First-principles data

Crystal  Functional  Remark  Result
Au adatom on Cu(100)  PBEsol  the same calculation in r2SCAN+rVV10 missed its lab check on barriers  ΔE_hop, easy direction 0.615 eV; adatom–surface atom exchange barrier, Eex 0.959 eV
a single W adatom on Mo(110) with W in a quarter of its top layer  PBEsol  not checked against measurements; the added element's arrangement is assumed  ΔE_hop, easy direction 0.794 eV
a single Rh adatom on two layers of pseudomorphic Rh on Ru(0001)  PBEsol  not checked against measurements; functionals disagree on its spin; the added element's arrangement is assumed  ΔE_hop, easy direction 0.301 eV
single W adatom on W(110) with 25% of the surface-layer atoms replaced by Ti  PBEsol  not checked against measurements; the added element's arrangement is assumed  ΔE_hop, easy direction 1.573 eV